Simulation summary

With DD-r2SCAN, we obtain for the zirconium-vacancy pair (Zr_Hf–V_O) in monoclinic hafnium(IV) oxide (on the O site with 4 Hf neighbours at a mean 2.20 Å, net spin 1 μB at charge +1 and 0 μB at charge 0, in a metastable form at charge +1) (remark: the host also self-traps holes; such values missed their lab check) an Eem for hole capture at q = 0 (vertical, if radiative) of 3.16 eV and an E_opt (vertical), hole photoionization to the valence band from charge +1 of 5.15 eV.

Calculations on carbon at an interstitial site (C_i) in beta-gallium sesquioxide (net spin 1 μB at charge -1 and 0 μB at charge -2) with DD-r2SCAN (remark: the host also self-traps holes; such values missed their lab check) yield an Eem for hole capture at q = -2 (vertical, if radiative) of 3.28 eV.

With DFT (r2SCAN), we obtain for the phosphorus-vacancy pair (P_Si–V_O) in α-quartz silicon(IV) oxide (P3_221) (net spin 0 μB at charge +3 and 1 μB at charge +2, in a metastable form at charge +3) (remark: the pair isn't bound at some charges; an unsure charge correction; one charge would lose its carrier to a band; such energies were too low in their lab check) a vertical transition energy for radiative electron capture, initial charge state +3 of 3.99 eV and an E_opt (vertical), hole photoionization to the valence band from charge +3 of 2.61 eV.

Calculations on the magnesium-vacancy pair (Mg_Si–V_N) in beta-trisilicon tetranitride (on the N site with 3 Si neighbours at a mean 1.73 Å, net spin 1 μB at charge 0 and 0 μB at charge -1) with DD-r2SCAN (remark: one charge is never the lowest (negative U); such values missed their lab check) yield a vertical transition energy for radiative electron capture, initial charge state 0 of 3.59 eV and an E_opt (vertical), hole photoionization to the valence band from charge 0 of 3.36 eV.

With HISS, we obtain for a rhodium-on-zirconium substitution (Rh_Zr) in baddeleyite (zirconium(IV) oxide) (net spin 1 μB at charge -4 and 0 μB at charge -5, in a metastable form at charge -5) (remark: one charge is never the lowest (negative U); it has rearranged away from the named sites; a lower electronic state was found; the host also self-traps holes; such values missed their lab check) an Eem for hole capture at q = -5 (vertical, if radiative) of 4.50 eV.

Calculations on the indium-vacancy pair (In_Ga–V_N) in wurtzite gallium mononitride (net spin 0 μB at charge +3 and 1 μB at charge +2) with HISS (remark: such values missed their lab check) yield a vertical transition energy for radiative electron capture, initial charge state +3 of 2.60 eV and an E_opt (vertical), hole photoionization to the valence band from charge +3 of 1.46 eV.

Calculations on S on O's site in InGaZnO4 (P2/m) (with its cations ordered, on the O site with 1 Ga + 3 In neighbours at a mean 2.15 Å, net spin 1 μB at charge +1 and 0 μB at charge 0, in a metastable form at charge +1) with HISS (remark: one charge is never the lowest (negative U); such values missed their lab check) yield a vertical transition energy for radiative electron capture, initial charge state +1 of 1.99 eV, a vertical photoionization energy for electron emission from charge state 0 of 4.01 eV and an E_opt (vertical), hole photoionization to the valence band from charge +1 of 2.05 eV.

With hybrid DFT (HSE06), we obtain for an aluminum-vacancy complex (Al_Si–V_Si) in diamond cubic elemental silicon (net spin 0 μB at charge +1 and 1 μB at charge 0) (remark: such energies were too low in their lab check) a vertical transition energy for radiative electron capture, initial charge state +1 of 0.79 eV, a vertical photoionization energy for electron emission from charge state 0 of 1.01 eV, an Eem for hole capture at q = 0 (vertical, if radiative) of 0.13 eV and an E_opt (vertical), hole photoionization to the valence band from charge +1 of 0.35 eV.

Calculations on carbon at an interstitial site (C_i) in α-aluminum(III) oxide (net spin 1 μB at charge +1 and 0 μB at charge 0, in a metastable form at charge 0) with hybrid DFT (HSE06) (remark: one charge is never the lowest (negative U); such energies were too low in their lab check) yield a vertical transition energy for radiative electron capture, initial charge state +1 of 0.82 eV, a vertical photoionization energy for electron emission from charge state 0 of 6.02 eV, an Eem for hole capture at q = 0 (vertical, if radiative) of 2.10 eV and an E_opt (vertical), hole photoionization to the valence band from charge +1 of 7.29 eV.

Calculations on a boron-on-silicon substitution (B_Si) in 4H-carborundum (on the hexagonal site of Si, net spin 1 μB at charge 0 and 0 μB at charge -1) with hybrid DFT (HSE06) (remark: such energies were too low in their lab check) yield a vertical transition energy for radiative electron capture, initial charge state 0 of 1.66 eV, a vertical photoionization energy for electron emission from charge state -1 of 3.07 eV, an Eem for hole capture at q = -1 (vertical, if radiative) of 0.07 eV and an E_opt (vertical), hole photoionization to the valence band from charge 0 of 1.48 eV.